1. Sr4As3PF4 (Cm): PET-MAD-S 1.6 (machine-learned potential) E_f -2.59 eV per atom